[r2SCAN+rVV10] SrLaPt in Pmmn, No. 59: cell volume per atom = 36.6 Å³/atom
[HSE06] Ca₄Ti₃SnSi₄O₂₀ in P1̄, No. 2: cell volume per atom = 11.7 Å³/atom
[r2SCAN+rVV10] Ge₇Sb₂Te₁₀ in R3m, No. 160, no spin: cell volume per atom = 28.6 Å³/atom
[r2SCAN] Hf₇WO₁₆ in P1, No. 1: cell volume per atom = 11.0 Å³/atom